trigonal Mo2PtC (molybdenum platinum carbide) in P-3m1, trigonal, N_C, 1 in 9
functional: r²SCAN+SOC
remark: doubtful: it includes the strain energy of another functional's geometry
substitution energy: -0.4 eV

rhombohedral GeAs2Te4 in R-3m, rhombohedral, Cl_Te (6-fold site), 1 in 16
functional: vdW-DF2
remark: doubtful: it includes the strain energy of another functional's geometry
substitution energy: -1.4 eV

tetragonal strontium molybdate(VI), Ti_Mo, 1 in 4
functional: HSE06
remark: doubtful: it includes the strain energy of another functional's geometry
substitution energy: 2.1 eV

Cd5ZnS5Te in P3m1, Tl substituting for Cd (site 3 of 5), 1 in 20
functional: AM05
remark: doubtful: it includes the strain energy of another functional's geometry
substitution energy: 1.4 eV